First-principles data

formula	space group	case	functional	result	experiment
SnGe2SiO8	Cmmm	-1.5% uniaxial strain along [100]	PBEsol	lattice constant a 6.142 Å; lattice constant b 6.335 Å; lattice constant c 5.899 Å; density 6.077 g/cm³; mean distance to the nearest neighbour 1.854 Å; shortest distance from Si to its first shell of neighbours 1.775 Å	-
cobalt disulfide (CoS2)	Pa-3	at 3 GPa	PBEsol	lattice constant a 5.352 Å; density 5.331 g/cm³; mean distance to the nearest neighbour 2.221 Å; shortest distance from Co to its first shell of neighbours 2.228 Å; longest distance from Co to its first shell of neighbours 2.228 Å; change in volume -2.487 %	CoS2 (Pa-3) at ambient pressure: a = 5.535 Å; CoS2 (cattierite, Pa-3) at ambient pressure: density = 4.8213 g/cm³ (X-ray density)